Calculated properties

1. rhombohedral In1 La2 O6 Sc1 in R-3, #148: r2SCAN meta-GGA (remark: doubtful) harmonic mean of the directional hole effective masses 1.322 mₑ
2. rhombohedral C2 Mg1 O6 Rb2 in R-3m, #166: vdW-DF3-opt2 (remark: doubtful) harmonic mean of the directional hole effective masses 1.829 mₑ
3. tetragonal Al3 As1 Sb2 in I-4m2, #119: optB86b-vdW harmonic mean of the directional hole effective masses 0.183 mₑ, G_VRH 31.20 GPa, polycrystalline Young's modulus (Hill) 79.08 GPa, single-crystal elastic constant C11 104.6 GPa, single-crystal elastic constant C12 23.48 GPa
4. hexagonal Al1 As1 Ca1 O1 in P6_3mc, #186: DFT (PBEsol) harmonic mean of the directional hole effective masses 0.322 mₑ, G_VRH 42.81 GPa, polycrystalline Young's modulus (Hill) 107.2 GPa, single-crystal elastic constant C11 141.0 GPa, single-crystal elastic constant C12 49.23 GPa